First-principles data

We ran r2SCAN on r2SCAN+rVV10 geometries on a C atom (in C10H16, which has no bond to the surface; bonded to H and 3 C) of reacted Sr(C5Me5)2 (split into C10H15Sr (on O) and C10H16 (with H from the slab, with no bond to the surface)) on α-cristobalite SiO2(101) surface with 4.9 single silanol groups per nm² (θ = 0.61 nm⁻²) (remark: other products may be lower) and found that its Bader charge of C (ground state) is 0.05 e, its Bader charge of C (with the core hole, counting its charge) is -1.09 e and its adsorbate's gain of Bader electrons with the core hole (which overstates the charge transfer) is 0.06.